Simulation summary

HSE06 predicts that tetragonal PtW (space group P4/nmm, No. 129) has an average DOS within approximately ±0.2 eV of the Fermi level of 0.429 states/eV per atom, an avg. Fermi velocity vF of 6.484 10⁵ m/s, a polycrystalline shear modulus in the Voigt-Reuss-Hill approximation of 100.0 GPa, an E_VRH of 270.0 GPa, an elastic tensor component C11 of 591.9 GPa and an elastic tensor component C12 of 96.81 GPa.

r²SCAN gives trigonal Ga3In3P4Sb2 (space group P3m1, No. 156) (strained +1.5% in shear between [11-20] and [1-100]) an avg. NN distance rNN of 2.494 angstrom, a minimum first-shell coordination distance d_min of Ga of 2.357 angstrom and a maximum first-shell bond length around gallium of 2.654 angstrom.

PBEsol gives rhombohedral Zn2Mg3S3Se2 (space group R3m, No. 160) (in the Cd3Zn2S3Se2 lattice) a min. optical phonon freq. at Γ (imag. as negative) of 34.49 1/cm, an ε∞ (isotropic average) of 5.304, a long-wavelength refractive index n∞ averaged over polarisation directions of 2.303 and a birefringence Δn (ne − no) of -0.086.

vdW-DF3-opt1 predicts that Y3Zr2TiN6 (space group C2/m) has a volume per atom of 12.5 Å^3/atom.